Calculated properties

formula & space group & system & functional & remark & result \\
\hline
tetragonal BaRu2SiP & I4mm, tetragonal & -2% [001] uniaxial strain & r²SCAN & - & average strain perpendicular to the loading direction 0.360 % \\
Bi2SbS4 & Imma & +1% uniaxial strain along [100] & HSE06 & - & DOS within ~0.4 eV of EF 0.288 states/eV per atom; elastic strain energy 0.183 meV per atom; uniaxial stress (tension positive) 0.197 GPa \\
Ti3SiC4 & P-6m2 & - & HSE06 & - & DOS within ~0.2 eV of EF 0.094 states/eV per atom \\
MgSc2SiSe6 & R-3 & - & PBEsol & without LO-TO splitting & highest Γ-point phonon frequency 334 cm^-1 \\
orthorhombic Ti5Ir6Cu & Immm, orthorhombic & - & r2SCAN+rVV10 & - & average volume per atom 14 Å^3/atom \\
tetragonal MnBeSe2 & P-4m2, tetragonal & uud state & LDA & - & highest spin magnetic moment among all atomic sites 4.039 μB; energy relative to the solution from a ferromagnetic initial guess -189.6 meV per Mn atom \\
monoclinic VNi2Se6 & C2/m, monoclinic & - & r2SCAN+rVV10 & - & DOS within ~0.2 eV of EF 0.383 states/eV per atom; near-EF spin polarization 44.33 %; highest spin magnetic moment among all atomic sites 1.579 μB \\
tetragonal Lu2Pd3ZnSi4 & P-4m2, tetragonal & - & r²SCAN & - & lowest zone-center optical phonon frequency (negative if imaginary) 67.53 cm^-1 \\
tetragonal Ti2Ag5 & I4/mmm, tetragonal & - & PBEsol & - & reflectance R at λ = 589 nm 72.32 %; n(589 nm) 2.140; k (589 nm) 4.590; n(193 nm) 0.941; k (193 nm) 1.737 \\
triclinic C4H6O2S2 & P-1, triclinic & - & rVV10 & - & theoretical band gap 2.2 eV \\
Y2MnZrS6 & R3 & spins parallel & r²SCAN & - & net magnetic moment μ 0.5 Bohr magnetons per atom \\
orthorhombic MnFePtNi5 & Amm2, orthorhombic & +3% [100] uniaxial strain & PBEsol & - & net magnetic moment μ 1.2 Bohr magnetons per atom \\
Sr2HfPtO6 & Fm-3m & at 10 GPa & DD-r2SCANH & - & theoretical band gap 4.3 eV \\
Ga6AsP5 & C222 & - & r²SCAN & - & ΔHf -0.5 eV/atom \\
rhombohedral KAg2PCl6 & R3, rhombohedral & - & PET-MAD-S 1.6 (machine-learned potential) & without LO-TO splitting & highest Γ-point phonon frequency 386 cm^-1 \\
monoclinic ordered GeZr0.5Ti0.5O3 & Pm, monoclinic & - & r²SCAN & - & ΔHf -2.5 eV/atom \\
trigonal dipotassium hexafluororhenate (K2ReF6) & P-3m1, trigonal & - & HSE06 & - & theoretical band gap 4.0 eV \\
tetragonal Zr2VAg & P4/mmm, tetragonal & - & N12 & - & ΔHf 0.0 eV/atom \\
monoclinic ordered Si0.75Ge0.25C & Cm, monoclinic & Cm site ordering, fraction of unlike pairs = 38% & LDA & doubtful: it includes the strain energy of another functional's geometry & ΔHf -0.1 eV/atom \\
W3VTe8 & P-6m2 & - & HSE06 & doubtful: it includes the strain energy of another functional's geometry & ΔHf -0.2 eV/atom \\
tetragonal ordered AlP0.25As0.25Sb0.5 & I-42m, tetragonal & - & r²SCAN & - & me* 0.32 mₑ \\
rhombohedral ordered Y2GeSe0.5S0.5 & R3m, rhombohedral & - & r²SCAN & - & ΔHf -1.5 eV/atom \\
tetragonal Zr5N4 & I4/m, tetragonal & - & PBEsol & - & DOS within ~0.2 eV of EF 0.442 states/eV per atom \\
rhombohedral Mo4Se3 & R-3m, rhombohedral & - & rSCAN & - & DOS within ~0.2 eV of EF 0.500 states/eV per atom \\